| formula | case | functional | remark | change in adsorption energy relative to the clean surface (positive = weaker binding) [eV] |
|---|---|---|---|---|
| Co(CO)2_ad on the CoAl(110) facet terminated by both Al and Co in the presence of 13.2 preadsorbed aluminum atoms per nm² | 0.91 nm² of surface per periodic cell | RPBE//rev-vdW-DF2 | the same calculation in rev-vdW-DF2 missed its lab check on clean surfaces; a ligand is bound by another atom than usual | -0.76 |